Computed values

According to r2SCAN, a (10-11)-oriented surface of ScFe6Ge4 (R-3m) (Sc termination above Fe and, on the other side, FeGe termination above Ge) has a γ_avg of 1.53 J/m^2 and an average of the principal surface stresses (mean of both faces, tension positive) of 2.0 N/m.
At the r2SCAN level, a (100)-oriented surface of LaY3S6 (P2_1/m) (S termination above Y and S) shows a γ_avg of 0.81 J/m^2 and an average of the principal surface stresses (mean of both faces, tension positive) of 0.0 N/m.
At the r2SCAN level, the (001) surface of ZrRhZn (Cmcm) (ending in Zn over ZrRh and, on the other side, ending in ZrRh over Zn) shows a γ_avg of 1.78 J/m^2 and an average of the principal surface stresses (mean of both faces, tension positive) of 1.5 N/m.
At the r2SCAN level, the (0001) surface of YAuSi (P63/mmc) (ending in AuSi over Y and, on the other side, ending in Y over AuSi) shows a γ_avg of 1.66 J/m^2 and an average of the principal surface stresses (mean of both faces, tension positive) of 0.7 N/m.
According to r2SCAN, a (210)-oriented surface of In3GaP4 (P-43m) (a half-occupied layer of P termination above 2 In and, on the other side, a half-occupied layer of P termination above P and InGa) has a γ_avg of 1.01 J/m^2 and an average of the principal surface stresses (mean of both faces, tension positive) of 1.1 N/m.
According to r2SCAN, a (010)-oriented surface of Co5Ga (C2/m) (2 Co termination above 2 Co and, on the other side, CoGa termination above 2 Co) has a γ_avg of 2.19 J/m^2 and an average of the principal surface stresses (mean of both faces, tension positive) of 1.9 N/m.
At the r2SCAN level, a (100)-oriented surface of Ag3FeF8 (P1) (4 F termination above Ag2Fe and, on the other side, Ag termination above F) shows a γ_avg of 0.15 J/m^2 and an average of the principal surface stresses (mean of both faces, tension positive) of -0.3 N/m.
According to r2SCAN, a (010)-oriented surface of V4WMo3 (Pmmm) (V2Mo2 termination above V2WMo and, on the other side, V2WMo termination above V2Mo2) has a γ_avg of 2.96 J/m^2 and an average of the principal surface stresses (mean of both faces, tension positive) of 4.1 N/m.
According to r2SCAN, a (10-11)-oriented surface of La2Au4SnBi (P-3m1) (Au termination above Sn and Au and, on the other side, Au termination above Au) has a γ_avg of 0.91 J/m^2 and an average of the principal surface stresses (mean of both faces, tension positive) of 1.2 N/m.
According to r2SCAN, a (011)-oriented surface of Fe7Co (Immm) (a half-occupied layer of Fe termination above Fe, Fe, Fe, Fe, Fe and Co and, on the other side, a half-occupied layer of Fe termination above Fe and Co) has a γ_avg of 2.63 J/m^2 and an average of the principal surface stresses (mean of both faces, tension positive) of 2.1 N/m.
At the r2SCAN level, a (100)-oriented surface of TaNb5Sb2 (P-4m2) (a half-occupied layer of Nb termination above TaNbSb and, on the other side, a half-occupied layer of Nb termination above Nb2Sb) shows a γ_avg of 2.19 J/m^2 and an average of the principal surface stresses (mean of both faces, tension positive) of 2.4 N/m.
According to r2SCAN, the (0001) surface of GdPdSb (P63mc) (ending in half a plane of Gd over Pd and, on the other side, ending in half a plane of Gd over Sb) has a γ_avg of 1.26 J/m^2 and an average of the principal surface stresses (mean of both faces, tension positive) of 0.1 N/m.
According to r2SCAN, a (100)-oriented surface of L21 Co2FeAl (2 Co termination above FeAl and, on the other side, FeAl termination above 2 Co) has a γ_avg of 2.78 J/m^2 and an average of the principal surface stresses (mean of both faces, tension positive) of 2.7 N/m.
According to r2SCAN, the (011) surface of Hf2ZrPtAu2Al3 (Amm2) (ending in Hf over Au and, on the other side, ending in Zr over Au) has a γ_avg of 2.08 J/m^2 and an average of the principal surface stresses (mean of both faces, tension positive) of 1.4 N/m.
At the r2SCAN level, a (010)-oriented surface of NiPt3 (Cmmm) (2 Pt termination above NiPt and, on the other side, NiPt termination above 2 Pt) shows a γ_avg of 2.18 J/m^2 and an average of the principal surface stresses (mean of both faces, tension positive) of 2.3 N/m.
According to r2SCAN+rVV10, a (10-1)-oriented surface of Sn2TeSe6 (C2/m) (a half-occupied layer of Se termination above a half-occupied layer of Se, Sn, Se and Sn and, on the other side, Se termination above a half-occupied layer of Se, Te, a half-occupied layer of Se and Sn) has a γ_avg of 0.30 J/m^2 and an average of the principal surface stresses (mean of both faces, tension positive) of 0.2 N/m.
According to r2SCAN, a (001)-oriented surface of Zr3Fe2Si3 (Cmcm) (Zr termination above Fe and, on the other side, ZrSi termination above Zr) has a γ_avg of 2.19 J/m^2 and an average of the principal surface stresses (mean of both faces, tension positive) of 1.1 N/m.
According to r2SCAN, a (0001)-oriented surface of BaMg2 (P6_3/mmc) (Mg termination above Ba and, on the other side, Ba termination above 3 Mg) has a γ_avg of 0.60 J/m^2 and an average of the principal surface stresses (mean of both faces, tension positive) of 0.6 N/m.
At the r2SCAN+U level, a (100)-oriented surface of Ba2Ti6O13 (C2/m) (O termination above Ba and, on the other side, Ba termination above O) shows a γ_avg of 1.00 J/m^2, an ESS − EV (filled surface states) of 0.40 eV and an average of the principal surface stresses (mean of both faces, tension positive) of 0.5 N/m.
According to r2SCAN, a (10-11)-oriented surface of Ca3TaO6 (R-3) (CaO2 termination above Ta and, on the other side, O termination above Ca) has a γ_avg of 0.81 J/m^2 and an average of the principal surface stresses (mean of both faces, tension positive) of 0.0 N/m.
At the r2SCAN+rVV10 level, a (01-120)-oriented surface of Cd5TeS4 (R3m) (Cd5TeS4 termination above Cd5TeS4) shows a γ_avg of 0.48 J/m^2 and an average of the principal surface stresses (mean of both faces, tension positive) of 0.2 N/m.
At the r2SCAN level, a (211)-oriented surface of Sc4Ir7Si6 (Im-3m) (2 Sc termination above Si and, on the other side, Si termination above 2 Si) shows a γ_avg of 2.14 J/m^2 and an average of the principal surface stresses (mean of both faces, tension positive) of 1.6 N/m.
At the r2SCAN level, a (110)-oriented surface of filled skutterudite LaRu4As12 (Im-3) (a half-occupied layer of As termination above Ru2As2 and, on the other side, a half-occupied layer of As termination above As) shows a γ_avg of 1.32 J/m^2 and an average of the principal surface stresses (mean of both faces, tension positive) of 0.1 N/m.
At the r2SCAN level, a (101)-oriented surface of BaMg2PtAg (I4mm) (a half-occupied layer of Ba termination above Mg) shows a γ_avg of 0.81 J/m^2 and an average of the principal surface stresses (mean of both faces, tension positive) of 0.6 N/m.